Computed values

Cs2SnZn2Te4 [P-1], neutral Sn interstitial, 27-atom cell | DFT (PBEsol) | max. displacement of host atoms: 0.722 angstrom